ordered TlI0.5Cl0.5 (space group Amm2), +1% (001) biaxial strain
functional: r2SCAN+rVV10
remark: without LO-TO splitting
ω_max(Γ): 110 1/cm

Rb3AgMg4Sb4 (space group I4mm)
functional: HISS
theoretical Eg: 0.62 eV

FeVF6 (space group Fm-3m)
functional: PBEsol
remark: not the ground state; doubtful: the cells may be in different spin or electronic states, so their differences needn't come from the stated change
density of states within about 0.2 eV of the Fermi energy: 1.606 states/eV per atom
spin polarization around the Fermi energy: 27.03 %

Si3Al5 (space group Cmmm)
functional: HSE06
V/N: 15.5 Å³/atom